[HSE06+D3(BJ)] SbNTe [P21/c], +2% biaxial strain in the (001) plane: theoretical direct band gap = 1.308 eV, direction-averaged in-plane stress σ_ip (positive for tension) = 0.123 GPa
[MS1] B1 In1 P2 [No. 26]: theoretical direct band gap = 0.682 eV
[B3LYP] As1 Ga5 In1 Sb5 [No. 156]: theoretical direct band gap = 0.489 eV
[r2SCAN] La2NbAsO8 [I-4m2], +1% biaxial strain in the (100) plane: theoretical direct band gap = 4.871 eV